[rev-vdW-DF2] CH₃* on Al/Ni-terminated NiAl(110) precovered with 3.2 CH₂CHCH₂/nm², 0.94 nm² cell: shortest C-Al distance (adsorbate C, surface Al) = 2.19 Å, shortest C-Ni distance (adsorbate C, surface Ni) = 2.27 Å, adsorbate C–H bond length = 1.11 Å